Computed values

compound, symmetry, system, method, remark, result
Sn4Hg2La3, C2/m, -, r2SCAN+rVV10, -, formation enthalpy -0.75 eV/atom
Rb2K2MgP2, R-3m, on the lattice of Rb2K2CdP2, WC, -, computed VBM–CBM gap 0.48 eV
ScAgMo2O8, P-3m1, -, HSE06, doubtful, direction-averaged hole mass m_h (harmonic mean) 7.789 m0
GaSnSiN3, Cc, -, PBEsol, -, optical absorption threshold at 10 per micron 2.279 eV; power reflection coefficient at 589 nm 31.47 %; refractive index at a wavelength of 589 nm 3.545; extinction coefficient κ (λ = 589 nm) 0.187; refractive index at a wavelength of 193 nm 2.148; extinction coefficient κ (λ = 193 nm) 1.521
Zr2TiS5Se, Cm, -0.75% equibiaxial strain in (001), rev-vdW-DF2, -, cell volume per atom 21.5 Å3/atom
Pd5AuIn4, P4/mmm, +1% biaxial strain in the (100) plane, r2SCAN, -, D(E) averaged from about 0.2 eV below to about 0.2 eV above E_F 0.329 states/eV per atom; energy relative to the unstrained structure 0.638 meV/atom; average in-plane stress (σ_xx + σ_yy)/2 (tensile > 0) 0.803 GPa
NaF5, I41/amd, at 20 gigapascals, PBEsol, -, optical absorption threshold at 10 per micron 1.014 eV; power reflection coefficient at 589 nm 79.12 %; refractive index at a wavelength of 589 nm 0.674; extinction coefficient κ (λ = 589 nm) 3.179; refractive index at a wavelength of 193 nm 0.618; extinction coefficient κ (λ = 193 nm) 0.147
SrBaNa2B2O6, C2/m, C2/m atomic arrangement with 60% mixed pairs, SCAN+rVV10, doubtful: it includes the strain energy of another functional's geometry, formation enthalpy -2.85 eV/atom
MnScCl5, C2/c, 90° spin spiral, HSEsol, -, largest local spin magnetic moment μ_spin 4.275 μ_B; relative total energy (ferromagnetic start = 0) -0.869 meV per Mn atom
Cu8Ga, I4/mmm, -, r2SCAN, -, density ρ 9.073 g cm⁻³; mean distance to the closest neighbouring atom 2.526 Å; a 7.623 Å; length of lattice vector c 3.641 Å; ⟨d⟩ from the Ga site to its 12 NNs 2.564 Å
CuAl8, I4/mmm, "+2% biaxial strain in the (001) plane, other dimensions held", WC, -, D(E) averaged from about 0.2 eV below to about 0.2 eV above E_F 0.343 states/eV per atom
NbMo3CN3, P3m1, -, OFR2, -, computed VBM–CBM gap 0.00 eV
InKF3, R3, -, PBEsol, -, total (electronic + ionic) dielectric constant 10.5
SnSi3CGe3, P3m1, -, GFN1-xTB (tight binding), -, cell volume per atom 20.8 Å3/atom
CdZnSn2Te4, P3m1, +2% equibiaxial strain in (0001), r2SCAN+rVV10, -, a 4.418 Å; length of lattice vector c 16.89 Å; density ρ 5.385 g cm⁻³; mean distance to the closest neighbouring atom 2.788 Å; shortest bond length from Te to its first coordination sphere 2.634 Å; longest Te–neighbour distance in the first coordination sphere 2.963 Å
Mo2VS4Te2, P3m1, -, LDA, -, computed VBM–CBM gap 0.00 eV